DFT results

r2SCAN gives the point defect Bi_{P} in tetragonal ordered In0.5Al0.5P (P-4m2, no. 115) a Bader charge on Bi for defect charge state q = +1 of -0.91 e and a Bader charge on Bi for defect charge state q = 0 of -1.15 e.
r2SCAN gives Bi on Zr's site in PbZrO3 (Pbam) (remark: this charge state isn't settled) a Bader charge on Bi for defect charge state q = +1 of 2.64 e, a Bader charge on Bi for defect charge state q = -1 of 1.97 e and a Bader charge on Bi for defect charge state q = -3 of 1.43 e.